DFT results

Si(110) covered by a monolayer of hydrogen (one atom bound to each uppermost Si), methylsilane adsorbed, A = 1.25 nm² per cell; transition-state theory on ωB97M-V//r2SCAN+rVV10 (remark: not checked against measurements); log10 of the rate constant for non-dissociative desorption in s⁻¹ at 150 °C: 12.7